compound; symmetry; case; functional; remark; result
ordered GeSe0.25S0.75; No. 2; gold-for-germanium substitution (Au_{Ge}), an ordered alloy, on the 2i site with 2 S + 1 Se neighbours at a mean 2.48 Å; r²SCAN+rVV10 with HSE06 band edges + a polaron self-interaction correction; "spin-orbit coupling matters here, and is left out; less sure for a partly filled d or f shell; may be too deep; a charge may not be stable; this method missed its lab check"; "acceptor ionization energy (0/−1) 0.36 eV; (0/−1) level's depth below the conduction band minimum 1.25 eV"
Ta2C; No. 164; interstitial oxygen (O_{i}), most stable site, O taken from O2 gas; RPBE on rescaled r²SCAN geometries; not checked against measurements; "energy of solution ΔE_sol (ZPE not included) -1.64 eV; heat of solution with the ZPE correction calculated in r2SCAN -1.57 eV"
amorphous In-Ga oxide (In:Ga = 2:1); -; "O atom (bonded to 2 In and 1 Ga; 2.84 Å from the defect) at interstitial H (charge -1; as a hydroxyl; nearest metals In at 2.5 Å, In at 2.7 Å, In at 2.7 Å, In at 2.7 Å and In at 2.8 Å)"; r2SCAN meta-GGA; "not checked against measurements; a learned potential made the glass; metals trap two of the electrons, and in HSE06 such forms are almost never as stable as charge +1; includes a lasting rearrangement of the glass; without the cell's charged background, about 0.2 eV higher per unit of positive charge; with the core hole its sign may differ"; "initial-state oxygen 1s core-electron binding energy minus its mean value in the film without defects -0.10 eV; defect-induced initial-state shift in the O 1s binding energy of the same atom -0.10 eV"
tetragonal (P42/nmc) HfO2 with Ca on 3.12% of the cation sites and W on 3.12% of the cation sites; -; stress-free, one quasi-random Hf30CaWO64 cell; DFT-LDA; "the same calculation in r2SCAN+rVV10 missed its lab check; the tetragonal cell is distorted, and is tetragonal only on average; linear only in small fields"; "tr(ε^S)/3 (static, relative) 43.6; minimum principal value of the static relative permittivity tensor at fixed strain 20.5; middle principal static relative permittivity at fixed strain 44.5; maximum principal static dielectric constant, strain-clamped 65.7"